DFT results

Crystal; Symmetry; Method; Result
LiIn(CO3)2; R-3; r2SCAN shifted to the HSE06 gap; "n∞ 1.72; clamped-ion dielectric permittivity ε(∞) 2.95; refractive index at 589 nm 1.74; zero-frequency electronic birefringence Δn(0) 0.210; birefringence value (Δn) at λ = 589 nm 0.221; reciprocal dispersive power 55"
N2H4·H2O; P3_121; r2SCAN+rVV10; "m* of holes parallel to the (001) plane 6.3 m_e; hole effective mass along the c axis 28 m_e"